According to r2SCAN+rVV10, wurtzite-type Al0.83Sc0.17N with gadolinium substituted on 16.7% of the cation sites (unstressed, disorder represented by a single Al32Sc8Gd8N48 quasirandom cell) has a √(C_33^D/ρ) of 7.74 km s⁻¹.

At the r2SCAN+rVV10 level, wurtzite-type GaN with lutetium substituted on 4.17% of the cation sites (unstressed, disorder represented by a single Ga46Lu2N48 quasirandom cell) (remark: not checked against measurements) shows a √(C_33^D/ρ) of 7.74 km s⁻¹.

At the r2SCAN+rVV10 level, wurtzite GaN with 2.08% Li and 4.17% Hf on the cation sublattice (unstressed, disorder represented by a single Ga45Hf2LiN48 quasirandom cell) (remark: not checked against measurements) shows a √(C_33^D/ρ) of 7.70 km s⁻¹.

According to r2SCAN+rVV10, wurtzite Al0.75Sc0.25N with Y on 8.33% of the cation sites ((0001) film at +3% biaxial strain, one quasi-random Al32Sc12Y4N48 cell) (remark: not checked against measurements) has a √(C_33^D/ρ) of 8.31 km s⁻¹.